First-principles data

Q: What does r2SCAN give for the (Na_Zn + Cl_S) complex in zinc-blende ZnS [F-43m] (charge 0) (remark: such values missed their lab check, which had only other elements)?
A: The Zn 2p ΔBE (initial state, defective minus perfect crystal, 3-atom average at 3.0 Å from the defect center) is 0.36 eV, the S 2p ΔBE (initial state, defective minus perfect crystal, 3-atom average at 3.3 Å from the defect center) is -0.77 eV, the S 2p ΔBE (initial state, defective minus perfect crystal, 5-atom average at 3.9 Å from the defect center) is 0.13 eV, the S 2p ΔBE (initial state, defective minus perfect crystal, 3-atom average at 4.6 Å from the defect center) is 0.16 eV and the Zn 2p ΔBE (initial state, defective minus perfect crystal, 2-atom average at 5.1 Å from the defect center) is -0.21 eV.